First-principles data

## a 6-atom Mn cluster on bare wurtzite ZnO(10-10), lowest form found, unreacted with the surface
DFT-PBEsol results
remark: the same calculation in r2SCAN+rVV10 missed its lab check; a larger cell may hold a lower, longer shape; rests on an intact structure that is metastable against reacting with the surface
E_frag (4 + 2 atoms, fragments adsorbed): 0.15 eV
E_frag (3 + 3 atoms, fragments adsorbed): 1.09 eV

## a 6-atom Fe cluster on bare GaN(10-10), lowest form found, unreacted with the surface
HSE06+D3(BJ)//r²SCAN+rVV10 results
remark: the same calculation in r2SCAN+rVV10 missed its lab check; a larger cell may hold a lower, longer shape; rests on an intact structure that is metastable against reacting with the surface; the flat form isn't level
E_frag (4 + 2 atoms, fragments adsorbed): 1.35 eV

## Mo_6 on clean β-Si3N4(0001), most stable configuration found, no reaction with the surface
rev-vdW-DF2 results
remark: the same calculation in r2SCAN+rVV10 missed its lab check; an atom lies within the surface; includes a change of depth between the clusters; a cluster reacted with the surface in this method; the surface is metastable, as it has a lower form; the flat form isn't level
E_frag (4 + 2 atoms, fragments adsorbed): -1.67 eV

## a 6-atom Rh cluster on hydroxylated monoclinic HfO2(-111), with 2.3 terminal OH and 2.3 bridging OH per nm², lowest form found, unreacted with the surface
rev-vdW-DF2 results
remark: the same calculation in r2SCAN+rVV10 missed its lab check; rests on an intact structure that is metastable against reacting with the surface
E_frag (4 + 2 atoms, fragments adsorbed): 2.54 eV
E_frag (3 + 3 atoms, fragments adsorbed): 3.89 eV